Computed values

At the MS-PBEl level, Nb4MoSi3 [C2/c] shows an average DOS within approximately ±0.4 eV of the Fermi level of 0.568 states/eV per atom.
According to vdW-DF, layered perovskite Sr$_{2}$VO$_{4}$ has an average DOS within approximately ±0.4 eV of the Fermi level of 0.288 states/eV per atom, a spin polarization ratio near the Fermi energy of 80.13 % and a maximum local spin moment of 0.783 μ_B.
At the r2SCAN meta-GGA level, MgLaCoAl2 [P4/mmm] shows an average DOS within approximately ±0.4 eV of the Fermi level of 0.371 states/eV per atom.
According to DFT (PBEsol), Ir-site Rh in tetragonal barium iridium tin germanide BaIrSnGe [P4/nmm, #129] (substituted fraction x = 1/8) has an average DOS within approximately ±0.4 eV of the Fermi level of 0.438 states/eV per atom.
At the DFT (PBEsol) level, Ru-site Mg in orthorhombic intermetallic RuAl$_{6}$ [Cmcm, #63] (substituted fraction x = 1/4) shows an average DOS within approximately ±0.4 eV of the Fermi level of 0.382 states/eV per atom.
At the OFR2 level, rhombohedral Sc$_{8}$Bi$_{3}$AsTe$_{4}$ [R$\bar{3}$m, #166] shows an average DOS within approximately ±0.4 eV of the Fermi level of 0.546 states/eV per atom.
According to HSEsol, Ca-site Zr (20-fold site) in monoclinic intermetallic Ca$_{3}$Pd$_{2}$Au$_{7}$ [C2/m, #12] (substituted fraction x = 1/9) has an average DOS within approximately ±0.4 eV of the Fermi level of 0.365 states/eV per atom.
At the mTASK level, tetragonal intermetallic Sc$_{12}$In$_{3}$Sn [P4/mmm, #123] shows an average DOS within approximately ±0.4 eV of the Fermi level of 1.369 states/eV per atom.
According to DFT (PBEsol), Sc substituting for Pt in L12 TiPt3 [Pm-3m] (16.7% Sc) has an average DOS within approximately ±0.4 eV of the Fermi level of 0.822 states/eV per atom.
At the HSE06 hybrid DFT level, Ru-site Co in monoclinic intermetallic RuIr$_{2}$Cu$_{2}$Al$_{4}$ [C2, #5] (substituted fraction x = 1/4) (remark: doubtful: the cell isn't fully relaxed) shows an average DOS within approximately ±0.4 eV of the Fermi level of 0.415 states/eV per atom, a spin polarization ratio near the Fermi energy of -7.69 %, a total magnetic moment per cell of 4.613 μ_B and a maximum local spin moment of 1.879 μ_B.
According to HSE06 hybrid DFT, tetragonal intermetallic U$_{2}$RuGa$_{8}$ [P4/mmm, #123] (remark: not the ground state) has an average DOS within approximately ±0.4 eV of the Fermi level of 0.322 states/eV per atom, a spin polarization ratio near the Fermi energy of -1.82 % and a maximum local spin moment of 2.253 μ_B.
At the DFT (PBEsol) level, tetragonal intermetallic YNiAl$_{5}$ [P4/mmm, #123] shows an average DOS within approximately ±0.4 eV of the Fermi level of 0.332 states/eV per atom.